Formula	Symmetry	Method	Calculated lowest direct bandgap [eV]
Y2BiGaO7	P-1	r²SCAN	2.58